crystal; space group; theory; nearest neighbours (Mn–O) [Å]; nearest neighbours (Sr–O) [Å]
Mn4Sr3O12; P-3m1; r2SCAN+U; 1.87; 2.69